Computed values

According to optB86b-vdW, HfV2H4 [I4_1/a, No. 88] has an atomic volume of 8.1 Å³ per atom.

According to PET-OMat-S (machine-learned potential), PtNiGeSi [Pmn2_1, No. 31] has an atomic volume of 14.6 Å³ per atom.